Simulation summary

PtSr6P2N in P21/c was studied in r2SCAN+rVV10, where its occupation n_5d per Pt atom equals 9.6, its occupied Pt 5d band center relative to the valence band maximum equals -2.98 eV, its occupation n_3p per P atom equals 4.8, its occupied P 3p band center relative to the valence band maximum equals -2.19 eV, its occupation n_2p per N atom equals 4.8 and its occupied N 2p band center relative to the valence band maximum equals -1.96 eV.
Cr3Tl2Te6 in C2/m was studied in r2SCAN+rVV10, where its occupation n_6s per Tl atom equals 1.8, its DOS-weighted average of E − E_F over occupied Tl 6s states equals -5.30 eV, its occupation n_6p per Tl atom equals 1.1, its occupation n_3d per Cr atom equals 4.9, its DOS-weighted average of E − E_F over occupied Cr 3d states equals -2.11 eV and its occupation n_5s per Te atom equals 1.8.
Within r2SCAN+rVV10, C12H16F4O4 in P-1 is found to have an occupation n_2p per F atom of 5.3 and an occupied F 2p band center relative to the valence band maximum of -4.74 eV.
MoV2Se6 in C2/m was studied in r2SCAN+rVV10, where its occupation n_3d per V atom equals 3.8, its DOS-weighted average of E − E_F over occupied V 3d states equals -2.37 eV, its occupation n_4d per Mo atom equals 5.3, its DOS-weighted average of E − E_F over occupied Mo 4d states equals -2.95 eV, its occupation n_4p per Se atom equals 4.3 and its DOS-weighted average of E − E_F over occupied Se 4p states equals -3.31 eV.